Calculated properties

With r²SCAN, we obtain for Zn₃Al (space group R3̄m) a Fermi velocity (RMS average) of 14.32 10⁵ m/s, an ωp,a of 9.85 eV, a plasma frequency along the b axis of 9.85 eV and a c-axis plasma frequency of 10.28 eV.
With r²SCAN, we obtain for SnSb4As3 (space group P-3m1) a Fermi velocity (RMS average) of 5.88 10⁵ m/s.
With r²SCAN, we obtain for Li₁₂Al₃Si₄ (space group I4̄3d) a Fermi velocity (RMS average) of 3.83 10⁵ m/s, an ωp,a of 2.74 eV, a plasma frequency along the b axis of 2.74 eV and a c-axis plasma frequency of 2.74 eV.
Calculations on Cu4BeZn3 (space group P4/mmm) with r²SCAN yield a Fermi velocity (RMS average) of 11.72 10⁵ m/s, an ωp,a of 8.66 eV, a plasma frequency along the b axis of 8.66 eV and a c-axis plasma frequency of 8.22 eV.
Calculations on Ca₃NiN (space group Cmcm) with r²SCAN yield a Fermi velocity (RMS average) of 4.64 10⁵ m/s, an ωp,a of 4.63 eV, a plasma frequency along the b axis of 2.27 eV and a c-axis plasma frequency of 2.30 eV.
With r²SCAN, we obtain for Sc₂SbTe (space group R3̄m) a Fermi velocity (RMS average) of 5.33 10⁵ m/s, an ωp,a of 4.04 eV, a plasma frequency along the b axis of 4.04 eV and a c-axis plasma frequency of 3.74 eV.
With r²SCAN, we obtain for Ca4N2F (space group P4/mmm) a Fermi velocity (RMS average) of 1.82 10⁵ m/s.
With r²SCAN, we obtain for 1T-titanium diselenide (space group P3̄m1) a Fermi velocity (RMS average) of 3.85 10⁵ m/s, an ωp,a of 2.31 eV, a plasma frequency along the b axis of 2.31 eV and a c-axis plasma frequency of 0.89 eV.
Calculations on Ti3AgN (space group Pm-3m) with r²SCAN yield a Fermi velocity (RMS average) of 2.69 10⁵ m/s, an ωp,a of 2.49 eV, a plasma frequency along the b axis of 2.49 eV and a c-axis plasma frequency of 2.49 eV.
Calculations on Zr₅Zn₄ (space group I4/mmm) with r²SCAN yield a Fermi velocity (RMS average) of 3.22 10⁵ m/s, an ωp,a of 2.76 eV, a plasma frequency along the b axis of 2.76 eV and a c-axis plasma frequency of 1.47 eV.
With r²SCAN, we obtain for PaRhGe (space group Pnma) a Fermi velocity (RMS average) of 1.83 10⁵ m/s.
Calculations on Au2InGa3 (space group P-4m2) with r²SCAN yield a Fermi velocity (RMS average) of 11.84 10⁵ m/s, an ωp,a of 7.32 eV, a plasma frequency along the b axis of 7.32 eV and a c-axis plasma frequency of 7.26 eV.